Computed values

crystal & system & functional & r(P-H) at the TS, bond formed [Å] & chlorine-hydrogen distance in the transition-state geometry, for the bond that breaks [Å] & lower-bound estimate of the imaginary harmonic frequency at the transition state [cm-1] \\
\hline
InP(100)-(2×2), ending in P dimers with one H each & etch step *PH + HCl(g) → Cl (on 2 In) + *PH-H (HCl splitting its H-Cl bond), 1.39 nm² cell & r2SCAN+rVV10 & 1.80 & 1.48 & 258 \\